HSE06 + spin-orbit coupling gives In0.25Al0.625Ga0.125N/GaN on GaN(0001) a theoretical E$_{g}$(first layer) of 3.34 eV and a theoretical E$_{g}$(second layer) of 3.22 eV.

a dielectric-dependent hybrid + spin-orbit coupling predicts that LaGa$_{0.5}$Sc$_{0.5}$O$_{3}$/YLuO$_{3}$ grown on BaTiO$_{3}$(001) has a theoretical E$_{g}$(first layer) of 6.51 eV and a theoretical E$_{g}$(second layer) of 6.35 eV.

a dielectric-dependent hybrid + spin-orbit coupling predicts that SrZr$_{0.75}$Sn$_{0.25}$O$_{3}$/LaLuO$_{3}$ grown on LaLuO$_{3}$(001) has a theoretical E$_{g}$(first layer) of 6.01 eV and a theoretical E$_{g}$(second layer) of 6.56 eV.